Calculated properties

Q: What does a mean-field microkinetic model on rev-vdW-DF2 (worse than guessing on published processes) give for thermal Rh ALD on a Rh(111) surface with MeCpRh(CHD) as precursor followed by O2 and finally CH3OH (doses: 10 Pa for 2 s then 100 Pa for 10 s then 100 Pa for 10 s, with 5 s purges, chd: 1,3-cyclohexadiene) (remark: this model missed its lab check; the model has no sink for the precursor's carbon, so any that stays limits growth; the precursor may go on decomposing, so the real window may end far lower; the film may be impure)?
A: The lower limit of the ALD temperature window (scanned from 50 to 400 °C) is 150 °C.

Q: What does r2SCAN with half a core hole give for an O atom (neighbours Ga at 1.93 Å (which has 5 O), In at 2.11 Å (6 O), In at 2.27 Å (6 O)) in amorphous multicomponent oxide with In, Ga and Zn cations in a mole ratio of 1:4:1 (defect-free, melt-quenched sample 2, broadened by 1 eV, energy scale aligned to the experimental peak of ZnO) (remark: not checked against measurements; a learned potential made the glass)?
A: The O K-edge σ_abs at peak 1 of 4 is 0.96 Mb, the O K-edge absorption cross section at the 2nd of 4 peaks is 0.89 Mb, the peak absorption cross section σ_peak at the oxygen K edge (3rd peak out of 4) is 0.57 Mb and the photoabsorption cross-section σ at O K-edge peak 4 of 4 is 0.53 Mb.

Task: estimate the DFT-r2SCAN result for an In atom (bonded to 6 O; 3.50 Å from the defect) at an O vacancy (charge +2; the missing O was bonded to 2 In and 2 Ga; nearest metals In at 2.2 Å, Ga at 2.3 Å, Ga at 2.4 Å, In at 2.7 Å and Ga at 3.3 Å) in amorphous InGaZnO4 (remark: not checked against measurements; a learned potential made the glass; without the cell's charged background, about 0.2 eV higher per unit of positive charge; with the core hole its sign may differ).
Answer: ΔEB(In 1s, initial state) with respect to the pristine-film In average -0.02 eV and initial-state In 1s core-level shift (CLS) from the same atom's binding energy in the pristine structure 0.02 eV

Q: What does DFT-PBEsol give for the band of the free N-H stretch of hydrogen-bonded NH2 bonded to Hf and Si (one mode per cell) at the reacting site after the step N-H* + HfBr4 → N-HfBr3* + HBr on β-Si3N4(0001) with NH2 and NH coverages of 6.0 and 6.0 nm⁻² (1.5 nm² per periodic cell) (remark: not checked against measurements; the product may have lower forms)?
A: The surface-normal component of the infrared intensity per cell is 13 km/mol.